Calculated properties

Q: What does r2SCAN give for ordered Ca₂Si₀.₅Ge₀.₅O₄ [F222]?
A: The heat of formation is -3.04 eV atom⁻¹.

Task: estimate the r2SCAN result for Zr₂CO [R3̄m] (under uniaxial strain of +1% in the [0001] direction, other dimensions fixed).
Answer: mean nearest-neighbour distance 2.306 angstrom, smallest first-neighbour distance of carbon 2.272 angstrom and maximum distance from C to its first-shell neighbors 2.272 angstrom

Q: What does PBEsol+DMFT give for ZrTaNb2N4 [P4mm] (remark: doubtful: differences from other cells or methods may come from unequal k-meshes, smearings or other settings)?
A: The quasiparticle mass enhancement 1/Z is 1.074.

Q: What does PBEsol give for Sc2Ge2Se7 [C2/m]?
A: The lowest Γ-point phonon frequency excluding acoustic modes (imaginary reported as negative) is -127.5 1/cm.